Calculated properties

Compound	Space group	System	Theory	Average lattice thermal conductivity at 300 K from the Boltzmann transport equation with r2SCAN [W m⁻¹ K⁻¹]	Mean phonon Γ/ω (r2SCAN, 300 K) [%]	Relative coherence contribution to the lattice thermal conductivity at 300 K (BTE, r2SCAN) [%]
Pt₇AsS₁₃	P2/m	temperature: 300	Boltzmann equation in r2SCAN	44.87	0.2	0.58